r2SCAN meta-GGA gives CuZnHgBTe4 (space group I-4) an electron effective mass m* of 0.09 m0. GAM gives NiB2SiO6 (space group R-3) (remark: doubtful) an electron effective mass m* of 4.28 m0. DFT (PBEsol) gives Cu₃Na₂RbP₂ (space group R3̄m) an electron effective mass m* of 0.17 m0. TASK predicts that GaHg₂LiTe₄ (space group I4̄) has an electron effective mass m* of 0.14 m0. GFN1-xTB (tight binding) gives SnGeSi₄N₈ (space group Pm) ([100] axis strained uniaxially by +1%) an electron effective mass m* of 1.47 m0. r2SCAN meta-GGA gives ZrSr₂O₂Se₂ (space group I4/mmm) (remark: doubtful) an electron effective mass m* of 0.68 m0. HSE06 hybrid DFT predicts that hafnium titanate (HfTiO₄) (space group Pm) (cell parameters taken from HfZrO₄) (remark: doubtful) has an electron effective mass m* of 1.98 m0. DFT (PBEsol) gives MnCd7SeTe7 (space group Pmm2) an electron effective mass m* of 0.05 m0. rev-vdW-DF2 gives ZnSnSSe (space group P63mc) (-1% biaxial strain in the (0001) plane) an electron effective mass m* of 0.43 m0. WC gives Ba3La3InO9 (space group R3) an electron effective mass m* of 0.47 m0. PBEsol+D3(BJ) gives C₁₈H₁₆N₂O₄ (space group P1̄) (external pressure of 1.5 GPa) (remark: doubtful) an electron effective mass m* of 2.81 m0. HSE06 hybrid DFT predicts that CdBe2HgTe4 (space group I-42m) has an electron effective mass m* of 0.27 m0.